Task: estimate the GGA-PBEsol result for a P atom occupying a S lattice site in Ag2BaSiSTe3 (P1) (1 out of 4).
Answer: cell parameter a 6.411 Å, lattice parameter b 6.705 Å, length of lattice vector c 6.818 Å, mean separation between the doped site and its nearest neighbour (NN) 2.168 Å and ΔV/V (per-atom volumes) 0.302 %

Q: What does GGA-PBEsol give for a Fe atom occupying a Pd lattice site in PdNaKSe2 (Cmc2_1) (1 out of 6)?
A: The total magnetic moment per cell is 2 Bohr magnetons and the maximum spin magnetic moment on a single atom is 1.947 Bohr magnetons.

Task: estimate the GGA-PBEsol result for a neutral Ru antisite on the Mg site in GaNiRuMg (Pmmm) (relative to the pure elements, supercell of 32 atoms).
Answer: E_f 0.99 eV

Q: What does LDA give for a (100) slab of potassium tin tribromide (Cmcm) (8.6 Å thick film) (remark: doubtful: it includes the strain energy of another functional's geometry)?
A: The surface energy σ is 0.27 J m⁻².

Q: What does r²SCAN give for InAlRu2LaB (P4mm)?
A: The ρ is 7.702 g/cc, the mean nearest-neighbor separation is 2.419 Å, the average nearest-neighbor distance around Al (CN = 6) is 2.646 Å and the average nearest-neighbor distance around In (CN = 6) is 2.808 Å.

When HgIn2S4 (spinel, Fd-3m) is measured, the band gap is 2.0 eV (300 K, direct, optical).
Task: estimate the r²SCAN-L result for mercury thioindate (I4_1/amd).
Answer: theoretical maximum gap around the Fermi energy 0.763 eV and theoretical HOMO-LUMO energy gap ΔEHL 0.763 eV

Q: What does r²SCAN give for Al2Ga3N2P3 (Cm)?
A: The theoretical smallest direct gap is 0.905 eV.

Task: estimate the WC result for a neutral Cu-site vacancy in MgH6Cu3O6Cl2 (P-3m1) (relative to the pure elements, supercell of 36 atoms) (remark: doubtful: it includes the strain energy of another functional's geometry).
Answer: E_f 2.30 eV

Task: estimate the r²SCAN+rVV10 result for MnFeCo3PtNi2 (P2/m).
Answer: magnetic moment per atom 1.73 μB per atom

Q: What does r²SCAN give for a (11-20) film of AlB2 (about 8 Å thick)?
A: The near-Fermi-level density of states (DOS, window half-width ≈ 0.2 eV) is 0.179 states/eV per atom.

Q: What does HSE give for Au3Ba6SbAs2 (Immm)?
A: The average nearest-neighbor distance around As (CN = 8) is 3.465 Å.

Task: estimate the GGA-PBEsol result for a neutral Al vacancy (site 2 of 3) in ScAlN2 (P4mm) (48-atom cell, from the pure elements) (remark: doubtful).
Answer: E_f 7.62 eV

Q: What does MACE-MPA-0 (machine-learned potential) give for Sc6Ru3Ir2 (Immm)?
A: The arithmetic mean of the Voigt and Reuss shear moduli is 54.63 GPa, the Young's modulus (Voigt–Reuss–Hill average) is 143.6 GPa, the highest Gamma-point phonon wavenumber of the calculated cell is 270.7 1/cm, the ΔE_mix vs. Immm Sc6Ir5 and Immm Sc6Ru5 is -14.25 meV per atom, the ν_VRH is 0.314 and the longitudinal wave speed cL in a polycrystal is 5.004 km s⁻¹.

Q: What does r²SCAN give for Pd substituting for Ir in HfFeIrGa (F-43m) (1 in 8)?
A: The theoretical HOMO-LUMO energy gap ΔEHL is 0.000 eV.

Task: estimate the SevenNet-l3i5 (machine-learned potential) result for Bi3GaAl2Cs3H3 (R3).
Answer: K0 12 GPa

Task: estimate the HSE result for a (10-11) slab of AlB2-type tantalum diboride (P6/mmm) (12.4 Å thick film) (remark: doubtful: it includes the strain energy of another functional's geometry).
Answer: surface energy σ 1.62 J m⁻²